First-principles data

| Crystal | Space group | Theory | Remark | Enthalpy of formation [eV/atom] |
|---|---|---|---|---|
| tetragonal ordered Hf0.5Zr1.5P | #107 | r2SCAN+SOC | - | -1.1 |
| orthorhombic Ir3Ga | #65 | vdW-DF-cx | - | -0.1 |
| cubic NbVMo2 | #216 | HSE | - | -0.1 |
| Ag2ZnSiS4 | I-4 | LDA | doubtful: it includes the strain energy of another functional's geometry | -0.6 |